Computed values

When a neutral O vacancy defect in trigonal In3La9O2 [P-3m1, #164] (28-atom cell, from the pure elements) is calculated with SevenNet-0 (machine-learned potential), the formation energy is 6.08 eV. When a neutral O vacancy defect (next to 1 Fe and 1 Zr) in trigonal Fe2ZrSr3O9 [P-3m1, #164] (45-atom cell, from the pure elements) is calculated with DFT-r2SCAN, the formation energy is 2.12 eV. We ran MACE-MPA-0 (machine-learned potential) on a neutral Rh vacancy defect in cubic Rh3CaO4 [Pm-3n, #223] (32-atom cell, from the pure elements) and found that its formation energy is 0.47 eV. We ran SCAN+rVV10 on a neutral I vacancy defect (site 2 of 2) in hexagonal AgI [P63mc, #186] (32-atom cell, I-rich) (remark: doubtful: it includes the strain energy of another functional's geometry) and found that its formation energy is 2.97 eV. We ran SevenNet-l3i5 (machine-learned potential) on a neutral F vacancy defect (site 1 of 2) in monoclinic Cs5F4Cl [C2/m, #12] (30-atom cell, from the pure elements) and found that its formation energy is 3.93 eV. We ran r2SCAN+rVV10 on a neutral Mn vacancy in Mn2SnF6 [P-31m] (27-atom cell, from the pure elements) and found that its formation energy is 2.44 eV. When a neutral Ge vacancy in Ba2GeTe5 [Cm] (32-atom cell, from the pure elements) is calculated with SevenNet-0 (machine-learned potential), the formation energy is 0.61 eV. When a neutral Tl vacancy defect (site 2 of 2) in tetragonal Tl6SI4 [P4/mnc, #128] (44-atom cell, from the pure elements) is calculated with DFT-HSE06 (remark: doubtful: it includes the strain energy of another functional's geometry), the formation energy is 2.02 eV. When a neutral Mg vacancy defect in cubic CoMg [Fd-3m, #227] (24-atom cell, Co-rich) is calculated with DFT-PBEsol, the formation energy is 1.83 eV. We ran DFT-r2SCAN on a neutral Si vacancy defect (next to 5 Ge, 1 Nb, 4 Si and 4 Ti) in monoclinic NbTi3Ge5Si3 [P2, #3] (36-atom cell, from the pure elements) and found that its formation energy is 1.85 eV. When neutral Zn on the Cd site (next to 4 S) in trigonal Zn3CdS3Se [P3m1, #156] (48-atom cell, from the pure elements) is calculated with DFT-r2SCAN, the formation energy is -0.49 eV. We ran DFT-HSE06 on a neutral Se vacancy defect (site 2 of 3) in trigonal Zn7MgS5Se3 [P3m1, #156] (48-atom cell, from the pure elements) (remark: doubtful: it includes the strain energy of another functional's geometry) and found that its formation energy is 3.43 eV. When a neutral Ru vacancy (14-fold site) in Ru3CuAl4 [Pmmm] (32-atom cell, from the pure elements) is calculated with DFT-HSE06 (remark: doubtful: it includes the strain energy of another functional's geometry), the formation energy is 2.52 eV. When a neutral O vacancy defect (site 1 of 3) in orthorhombic Ga2SrO4 [Ama2, #40] (42-atom cell, from the pure elements) is calculated with DFT-PBEsol, the formation energy is 3.92 eV. We ran r2SCAN+SOC on the neutral S self-interstitial in orthorhombic Ga2STe2 [Imm2, #44] (35-atom cell, from the pure elements) (remark: doubtful: it includes the strain energy of another functional's geometry) and found that its formation energy is 1.06 eV. When neutral In on the Y site in tetragonal In5CoY [P4/mmm, #123] (28-atom cell, from the pure elements) is calculated with DFT-HSE06 (remark: doubtful: it includes the strain energy of another functional's geometry), the formation energy is 3.40 eV.